With DFT (r2SCAN), we obtain for the (V_Si + H_i) complex in zinc-blende Si0.5Ge0.5 (F-43m, No. 216) (ordered alloy phase, net charge +1) (remark: such values missed their lab check; one k-point can split like atoms by about 0.3 eV) a Ge 2p EB(defective) − EB(pristine) in the initial-state picture for an atom 2.0 Å from the defect centre of -0.17 eV and an average change in germanium 2p binding energy from its perfect-crystal value for 3 atoms 2.5 Å from the defect center (initial-state approximation) of 0.57 eV. With r²SCAN ΔSCF on r²SCAN+rVV10 geometries, we obtain for a C atom (in C7H10HfN; bonded to 2 H, N and Hf) of the adsorbed product of the step O-Hf(C5H5)(NMe2)2* → O-Hf(C5H5)(NMeCH2)* + HNMe2 (earlier: HfCp(NMe2)3 binds at O-H and loses NMe2 as HNMe2) on α-cristobalite SiO2 (101) with silanol number αOH = 4.9 nm⁻² (single silanols) (at a coverage of 0.61/nm²) (remark: not checked against measurements; the product may have lower forms) a C 1s core-level shift (CLS) from the C site with 3 H and one N as bonded neighbors in gas-phase Hf(C5H5)(NMe2)3 of -1.97 eV, an initial-state shift ΔE_init(C 1s) relative to C bonded to 3 H and N in a free CpHf(NMe2)3 molecule of -0.72 eV and a relaxation contribution to the C 1s XPS chemical shift relative to carbon bonded to 3 H and one N in gas-phase tris(dimethylamido)cyclopentadienylhafnium of -1.25 eV. With RPBE//rev-vdW-DF2, we obtain for Mo(C2H5) on the (110) surface of molybdenum (remark: the same calculation in rev-vdW-DF2 missed its lab check) an E_form (ref. Mo(s), CH4(g), H2(g)) of 2.52 eV. Calculations on (La, Nb) co-doped monoclinic HfO2 (P21/c) with 12.5% La and 12.5% Nb on the cation sites (relaxed lattice parameters and positions (zero stress), one Hf24La4Nb4O64 SQS, no configurational averaging) with DFT (r2SCAN) (remark: not checked against measurements) yield a shortest edge length of the pseudo-cubic unit cell of 5.186 Å, an intermediate pseudocubic lattice constant of 5.223 Å and a largest of the three pseudocubic cell lengths of 5.401 Å. Calculations on the reaction step from IrCl3* and BH2* to IrCl2* and BH2Cl* on the Ir(111) facet with rev-vdW-DF2 (remark: this method missed its lab check; only an estimate, as no saddle converged; further bonds break past the saddle) yield a transition-state energy relative to the separately adsorbed reactants of 0.50 eV. With DFT (r2SCAN), we obtain for bcc W Σ3 (112)[1-10] symmetric tilt grain boundary containing O solute (A = 0.74 nm² per solute) (remark: not checked against measurements) a free-surface segregation energy, ΔE_seg^FS, relative to interstitial solute in bulk W, for the lowest-energy site on either fracture surface (negative = segregation favored) of -5.46 eV. Calculations on the abstraction transition state of SiBr4(g) + H(g) → SiBr3(g) + HBr(g) (reaction path with spin multiplicity 2) with ωB97X-D3(BJ) yield an abs(ν_imag) of 492 cm⁻¹, an overall charge on the first reactant's atoms by Hirshfeld (stockholder) partitioning of -0.04 e and a net spin population on the first reactant fragment of 0.57. Calculations on gaseous Co(OAc) (name: (acetato)cobalt) with ωB97X-D3(BJ) yield a ZPE correction of 1.394 eV, a lowest normal-mode frequency (harmonic) of 42 cm⁻¹ and a highest harmonic frequency ω_max of 3190 cm⁻¹. Calculations on N(CH3)3 on Al/Ni-terminated NiAl(110) with detailed balance with unit sticking on optB88-vdW//rev-vdW-DF2 (remark: the same calculation in rev-vdW-DF2 missed its lab check on binding energies) yield a log₁₀ of the desorption rate coefficient in s⁻¹ at 200 °C of 6.1, a log₁₀ of the desorption rate coefficient in s⁻¹ at 300 °C of 7.9 and a log₁₀ of the desorption rate coefficient in s⁻¹ at 400 °C of 9.2. Calculations on C on B's site beside an adatom of H in free-standing monolayer h-BN with r²SCAN+rVV10 (remark: a lower bound, as the guest's own compounds aren't counted; not checked against measurements) yield a neutral formation energy, B-rich, with C from graphite and H from H2 gas of 3.22 eV and a neutral formation energy, N-rich, with C from graphite and H from H2 gas of 0.53 eV. With DFT-PBEsol, we obtain for Ag self-diffusion in bulk fcc Ag (remark: the same calculation in r2SCAN missed its lab check) a migration barrier of the Ag vacancy of 0.72 eV and a migration barrier of the Ag self-interstitial of 0.09 eV. With rev-vdW-DF2, we obtain for HNEt2 adsorbed on bare NiSi(010), in the setting Pnma, whose b is the shortest axis (molecularly adsorbed at 0.89 per nm²) (remark: not checked against measurements; may include a relaxation of the slab itself; the thin slab distorts; the surface is metastable, as it has a lower form) a ΔE_ads (negative means binding) of -1.62 eV.